Calculated properties

MoV (space group Pm-3m), (110) facet, film 12.9 angstroms in thickness by LDA (VWN) (remark: doubtful: it includes the strain energy of another functional's geometry) -> E_surf 3.1 J/m2